Calculated properties

| Crystal | Space group | Case | Functional | Surface energy σ [J m-2] |
|---|---|---|---|---|
| trigonal thallium iodide (TlI3) | P-3c1, #165 | (01-12) face | r2SCAN+rVV10 | 0.24 |
| tetragonal titanium ruthenium beryllium silicide (Ti2Ru4BeSi) | I41/amd, #141 | (1 0 5) face | r2SCAN | 2.58 |